Calculated properties

When MoErO4Cl (No. 12) is calculated with r²SCAN+rVV10, the shear modulus μ is 22 GPa and the Young's modulus (Y) is 61 GPa.
When Al5Ir4Ba (No. 129) is calculated with r²SCAN+rVV10, the shear modulus μ is 34 GPa and the Young's modulus (Y) is 88 GPa.
When Al2In2PtPd7 (No. 6) is calculated with r2SCAN, the shear modulus μ is 44 GPa and the Young's modulus (Y) is 121 GPa.
We ran r2SCAN on LiTa3Os4 (Im-3m) and found that its shear modulus μ is 148 GPa and its Young's modulus (Y) is 376 GPa.
We ran PBEsol on ZrCuKSe3 (No. 63) and found that its shear modulus μ is 21 GPa and its Young's modulus (Y) is 54 GPa.
We ran r²SCAN+rVV10 on Zn3CdTe4 (No. 121) and found that its shear modulus μ is 21 GPa and its Young's modulus (Y) is 56 GPa.
When Sn3Ta2Ti4C4 (No. 160) is calculated with r2SCAN, the shear modulus μ is 107 GPa and the Young's modulus (Y) is 262 GPa.
We ran r2SCAN on InScTe2 (No. 166) and found that its shear modulus μ is 22.9 GPa and its Young's modulus (Y) is 56.2 GPa.